formula  space group  case  theory  remark  result
single gas-phase pair of neutral F and La atoms  -  lowest-energy electronic solution found, classical scattering integral over the repulsive part of the pair potential, energy as E_CM  scalar-relativistic CCSD(T)  not checked against measurements  transport cross-section σ_tr at E = 100 eV 3.13 Å²; transport cross-section σ_tr at E = 300 eV 1.99 Å²; transport cross-section σ_tr at E = 1000 eV 0.999 Å²
α-GaN  -  As atom occupying a N lattice site, neutral defects, 1 × 10²⁰ cm⁻³, directionally averaged  HSE06 (partly with r2SCAN force constants) + T-matrix and Boltzmann transport  the same calculation in r2SCAN missed its lab check  κ_ph at T = 200 K 187 W/(m·K); κ_ph at T = 400 K 98.5 W/(m·K); κ_ph at T = 600 K 69.4 W/(m·K)
amorphous InGaZnO4 of low density (5.24 g/cm³)  -  O atom (bonded to 2 Ga and 1 Zn; 3.17 Å from the defect) at interstitial H (charge +1; as a hydroxyl; nearest metals In at 2.6 Å, Zn at 2.7 Å, Zn at 2.7 Å, Zn at 2.7 Å and Ga at 3.3 Å)  LAK on r2SCAN geometries  such values missed their lab check; a learned potential made the glass  ¹⁷O NMR quadrupolar coupling parameter C_Q 4.44 MHz
the gas-phase reaction Si(CH3)3(OCH3) + cyclo[OSiH2OSiH2] → Si(CH3)3(OSiH2OSiH2OCH3)  -  second reactant: a molecular model of a siloxane ring of two Si; surface modeled: silica  transition-state theory with Eckart tunneling on ωB97M-V//ωB97X-D3(BJ)  not checked against measurements  log10 k at 100 °C (high-pressure limit, k in cm³ molecule⁻¹ s⁻¹) -19.9; log10 k at 200 °C (high-pressure limit, k in cm³ molecule⁻¹ s⁻¹) -19.1; log10 k at 300 °C (high-pressure limit, k in cm³ molecule⁻¹ s⁻¹) -18.5; log10 k at 400 °C (high-pressure limit, k in cm³ molecule⁻¹ s⁻¹) -18.1
amorphous mixed oxide of indium, gallium and zinc in the atomic proportions 4:1:1  -  O atom (bonded to 3 In and 1 Ga at 2.18 to 2.21 Å), quenched sample no. 1, free of defects  r2SCAN with semicore states  such values missed their lab check; a learned potential made the glass  ¹⁷O NMR quadrupolar coupling parameter C_Q 3.02 MHz
amorphous oxide of In and Ga in the atomic ratio 1:2  -  O atom (bonded to 1 In and 2 Ga; 3.99 Å from the defect) at an O vacancy holding one H (charge -1; as H on metal; the missing O was bonded to 4 Ga; nearest metals Ga at 1.7 Å, Ga at 2.0 Å, Ga at 2.2 Å, Ga at 2.2 Å and Ga at 3.3 Å)  LAK on r2SCAN geometries  such values missed their lab check; a learned potential made the glass; it may ionize in a larger cell; metals trap two of the electrons, and in HSE06 such forms are almost never as stable as charge +1  ¹⁷O NMR quadrupolar coupling parameter C_Q 4.46 MHz
asymmetric 40.5° grain boundary (5 -14 3)/(-5 -13 6) (Σ23) in CsCl-type OsAl  -  -  r2SCAN  a lower structure may exist  largest interstitial void radius (void center to nearest nucleus) 2.11 Å
substrate-free cubic CeO2 film (Fm-3m fluorite phase, (100) orientation, 6 cation layers)  -  1 H2O(ads) per side per cell, cell area 29 Å²  one-shot HSE06 on r2SCAN+rVV10 orbitals and geometries  not checked against measurements; sensitive to the arrangement of H; one-shot gaps come out too wide in this compound; the k-mesh can miss a band edge  χ (bulk CBM, two-surface average) 2.79 eV
clean Cu(111) surface  -  surface Cu atom (bonded to 9 Cu, and to N of the adsorbate; 0.2 Å above the adsorbate-free surface's top heavy atom) beside reacted (3-dimethylaminopropyl)dimethylindium (split into C6H15InN (on Cu) and CH3 (on Cu)), θ = 1.14 nm⁻²  r2SCAN ΔSCF on r2SCAN+rVV10 geometries  its lab check passed, but had no case like this; other products may be lower  Cu 2p3/2 core-electron binding energy (CEBE) from E_F on a scale anchored to one measured line 932.43 eV; Cu 2p3/2 CLS relative to the substrate component -0.37 eV; Cu 2p3/2 CLS in the initial-state approximation, relative to the substrate peak -0.33 eV; final-state contribution to the Cu 2p3/2 core-level shift relative to the substrate peak -0.04 eV
gas-phase dissociative ionization e⁻ + MoCl2(PMe3)2 → MoCl(PMe3)2 + Cl⁺ + 2 e⁻  -  -  B2GP-PLYP-D3(BJ)//ωB97X-D3(BJ)  not checked against measurements; a ground state's spin is unsure  E_th (thermochemical, 0 K) 17.41 eV
quartz (SiO2)  P3_221  C atom occupying an O lattice site next to interstitial F, lowest-energy configuration for each charge state  HSE06  not checked against measurements  acceptor level (0/−) above E_v 5.57 eV; pressure coefficient of the (0/-1) charge transition level with respect to the valence band edge 10 meV/GPa; d(E_C − E_T)/dp, 0/-1 level 95 meV/GPa
AlN(0001), with NH2 on three in four of the top Al atoms and NH3 on the rest, carrying the product of N-H* + Mo(NtBu)2(NMe2)2 → N-Mo(NtBu)2(NMe2)* + HNMe2  -  reaction Mo(NtBu)2(NMe2)* + H2 → MoH(NtBu)2* + HNMe2, at a gas pressure of 10 Pa, in a 1.00 nm² simulation cell  transition-state theory on r2SCAN+rVV10  not checked against measurements; the polar slab has an unscreened field; the precursor's own reaction is doubtful; the reference surface relaxed to a lower form  log10 k_r (reverse reaction, k_r in s⁻¹) at 250 °C 0.4; E_a for desorption of the gaseous product (Arrhenius, 250 °C) 0.35 eV; log10 of the pre-exponential of the product desorption step in s⁻¹ at 250 °C 15.9; log10 of the desorption rate constant of the gaseous product in s⁻¹ at 250 °C 12.6; log10 of the probability of reaction per gas-surface collision at 250 °C -18.5
N2 O1 Si2  Cmc2_1  Al atom occupying a Si lattice site, net charge -1 e  r2SCAN  such values missed their lab check; the frozen core may make Si's shifts 10 to 20% too large  Si 2p ΔBE (initial state, defective minus perfect crystal, 5-atom average at 3.0 Å from the defect center) -0.90 eV; initial-state Si 2p ΔBE referenced to the defect-free host (1 atom, distance to defect center 3.1 Å, algebraic minimum over 2 nonequivalent sites at that distance) -1.01 eV; Si 2p BE(defective) − BE(pristine), initial state only, single atom, higher-valued of 2 kinds of site at 3.1 Å from the defect centre -0.88 eV
reaction Fe(NO)2(g) + e⁻ → Fe(NO)⁺(g) + NO(g) + 2e⁻  -  -  ωB97M-V//ωB97X-D3(BJ)  not checked against measurements; spin-contaminated  E_th (thermochemical, 0 K) 9.45 eV
slab model of the cubic HfO2 (111) surface (Fm-3m, free-standing, 8 cation layers)  -  pristine surface, fixed symmetry  one-shot HSE06 on r2SCAN+rVV10 orbitals and geometries  this method missed its lab check; keeps its phase only while its symmetry is held; the k-mesh can miss a band edge  ionization energy from the bulk VBM averaged over both surfaces 7.90 eV
Al on Ga's site near the interface of amorphous Al2O3 on amorphous InGa3Zn2O8  -  0.3 Å into the amorphous InGa3Zn2O8 from interface 1, at a site bonded to 4 O  HSE06  one site in one model; shallow levels aren't counted  Fermi-level-independent charge state in the band gap of amorphous InGa3Zn2O8 0.00 e
cubic BAs  F-43m  O on As's site, charge -1, 2 unpaired electrons, O relaxed off the site, no free-carrier scattering, 1e20 defects/cm³  HSE06 (partly with r2SCAN force constants) + T-matrix and Boltzmann transport  the same calculation in r2SCAN missed its lab check on dopants that give free carriers; leaves out scattering by the defect's spin or reorientation; from a small supercell, whose images affect the defect strongly  lattice thermal conductivity κ_L at room temperature for a boundary mean free path of 20 nm 16.8 W/(m·K); lattice thermal conductivity κ_L at room temperature for a boundary mean free path of 100 nm 37.7 W/(m·K); lattice thermal conductivity κ_L at room temperature for a boundary mean free path of 1000 nm 64.8 W/(m·K)
amorphous TiO2 film surface with an areal OH density of 4.1/nm²  -  reaction O-H* + HfCl4 → O-HfCl3* + HCl at a full inhibitor layer of ethanol (bound by EtOH + OH* → C2H5O* + H2O; 4.1 per nm²), less one molecule per cell,, 1.46 nm² surface unit cell  rev-vdW-DF2//r2SCAN+rVV10  not checked against measurements; from a constrained structure, not a true saddle; one patch of a glass that a learned potential made; the products lie above the transition state  transition-state level, with the zero of energy at the separated reactants -0.93 eV; shift of the transition-state energy by the inhibitor, inhibited less uninhibited surface, each at its best site 0.25 eV
clean Ru(0001) surface  -  reaction Ru(EtCp)2 → C14H17Ru* + H* (by C-H scission; Ru(EtCp)2 = bis(ethylcyclopentadienyl)ruthenium) at a full inhibitor layer of trimethylamine (bound by NMe3 → C3H8N* + ½ H2; 3.2 per nm²), less one molecule per cell,, 1.57 nm² surface unit cell  optB88-vdW//r2SCAN+rVV10  not checked against measurements  transition-state level, with the zero of energy at the separated reactants -0.43 eV; E_a from the adsorbed state 0.66 eV; shift of the transition-state energy by the inhibitor, inhibited less uninhibited surface, each at its best site 1.24 eV; ΔE_rxn (separated reactants → adsorbed products) -1.02 eV
SiGe (F-43m) with N on 1.56% of the Ge sites (3.7×10²⁰ cm⁻³)  -  ordered alloy, periodic array of neutral dopants, at the undoped r2SCAN lattice, site symmetry 3m, no spin-orbit coupling  r2SCAN  not checked against measurements  theoretical minority-spin in-gap impurity band centroid above the valence band edge 0.67 eV; theoretical lower edge of the minority-spin impurity band in the gap relative to the VBM 0.30 eV; theoretical upper limit of the minority-spin band of impurity gap states above the valence-band maximum (VBM) 0.81 eV; minority-spin (↓) in-gap IB filling 0.0 %; N-projected weight of the in-gap impurity band (minority spin) 10 %; contribution of the atoms neighboring N to the minority-spin in-gap impurity band 29 %
Cd3 Y1  Fm-3m  after r2SCAN structural relaxation  r2SCAN+SOC + Boltzmann transport with a constant mean free path  the same calculation in r2SCAN missed its lab check  ordinary low-field Hall coefficient R_H at 295 K (negative for electrons) -4.29 ×10⁻¹⁰ m³/C
Si(100)-(2×1), with one NH2 and one H on each dimer, and every NH2 on the same side of the row  -  recoil ejection of SiH from the surface, COM kick to SiH along the outward normal, E_recoil = 9.659 eV, 3 Si-Si bonds to slab, group's Si at depth 2.28 Å from topmost atom, A_cell = 1.18 nm², T = 0 K, one run  r2SCAN molecular dynamics  -  SiH height at 80.19 fs relative to its initial position 3.51 Å; SiH height at 102.65 fs relative to its initial position 4.00 Å; SiH height at 131.22 fs relative to its initial position 4.51 Å
Rh(111) with an adatom  -  reaction Rh(hfac)* → Rh(hfac)(g) at the added Rh atom (originally bonded to 3 Rh), 1.55 nm² cell  r2SCAN+rVV10  not checked against measurements; a structure isn't fully relaxed; another spin state is close in energy; r2SCAN+rVV10's magnetism here may be an artefact  E_des of the etch product 4.49 eV
gaseous WMe3⁻  -  triplet, anion of: trimethyltungsten  PBE0-D3(BJ)//ωB97X-D3(BJ)  -  ΔE_elec (quintet − triplet) 0.26 eV
the reaction SiHF* → SiF* + H* on Si-terminated tetragonal MoSi2(112)  -  -  RPBE//rev-vdW-DF2  not checked against measurements; the surface itself rearranges  Δ_rE for separately adsorbed species -0.17 eV
amorphous mixed oxide of indium, gallium and zinc in the atomic proportions 1:1:4  -  O atom (bonded to 1 In and 3 Zn at 1.93 to 2.16 Å), quenched sample no. 2, free of defects  r2SCAN  such values missed their lab check; a learned potential made the glass  ¹⁷O NMR quadrupolar coupling parameter C_Q -1.98 MHz; EFG tensor asymmetry 0.12
intermediate 1 for Si-N cleavage of Si(NH2)2(OH)-NHSiH3 (Si3N4 cluster model) by H3PO4 in aqueous solution  -  3 further explicit waters, etchant at 1 mol/L, associative path; at this point: adduct  B3LYP-D4/C-PCM  -  Si–N distance to the leaving group 1.731 Å
splitting of a free Co(O)H2 molecule into neutral Co(O)H and H fragments  -  -  CCSD(T)//ωB97X-D3(BJ)  not checked against measurements; some of this molecule's thresholds have a large triples correction; spin-contaminated; a species has a lower, rearranged form; the neutral has a lower form  D_0 1.59 eV
an isolated pair of neutral La and Ir atoms  -  lowest electronic state found, head-on collision, by centre-of-mass energy  scalar-relativistic PBE0  not checked against measurements  classical turning point at 1000 eV 0.769 Å; classical turning point at 3000 eV 0.569 Å
freestanding (001)-oriented monoclinic ZrO2 (P21/c) thin film with a thickness of 6 cation layers  -  F substituted for O at 2 F per O, 1 O replaced per 27 Å² on each face  r2SCAN+rVV10  not checked against measurements  mean d(M–F_2c) at the surface 2.15 Å; average q_Bader of surface F bound to 2 cations -0.76 e; mean d(M–O_2c) at the surface 1.96 Å; average q_Bader of surface O bound to 2 cations -1.22 e; mean d(M–O_3c) at the surface 2.11 Å; average q_Bader of surface O bound to 3 cations -1.31 e
Ge-I  -  substitutional Y impurity, defect charge +1, Y in a relaxed off-site position, scattering by free carriers excluded, 1e20 defects per cm³  r2SCAN + T-matrix and Boltzmann transport  this method missed its lab check on dopants that give free carriers; rough, as an atom is too loosely held to be harmonic; sensitive to a small gap between the defect's levels  lattice thermal conductivity κ_L at room temperature for a boundary mean free path of 20 nm 5.57 W/(m·K); lattice thermal conductivity κ_L at room temperature for a boundary mean free path of 100 nm 9.30 W/(m·K); lattice thermal conductivity κ_L at room temperature for a boundary mean free path of 1000 nm 13.0 W/(m·K)
gaseous IrCp(NMe3)⁻  -  rearranged, anion of: (cyclopentadienyl)(trimethylamine)iridium  ωB97M-V//ωB97X-D3(BJ)  -  spin multiplicity of the ground state 2